First-principles data

Calculations on H incorporated on the As sublattice in cubic aluminium arsenide (neutral, H relaxed off the site, like an interstitial beside a vacancy) with r2SCAN yield a d(H–Al) for the 2 closest Al neighboring H or its starting site of 1.82 Å, a spring constant for stretching between hydrogen and each of the 2 closest aluminum atoms adjacent to it or to its initial position of 1.6 eV/Å², an interatomic distance between H and the 3rd through 4th nearest of the aluminum atoms neighboring it or its unrelaxed position of 3.23 Å, a H–Al stretching force constant for the 3rd to 4th nearest Al among the neighbors of H and of its initial site of 0.1 eV/Å², a d(H–As) for the 4 closest As neighboring H or its starting site of 3.24 Å and a spring constant for stretching between hydrogen and each of the 4 closest arsenic atoms adjacent to it or to its initial position of 0.8 eV/Å².